Calculated properties

We ran DFT-PBEsol on Ti₂HfCN₂ [P3m1] (biaxial ε∥ = -1.5%, (112̄0) plane) and found that its cell volume per atom is 10.0 Å^3/atom.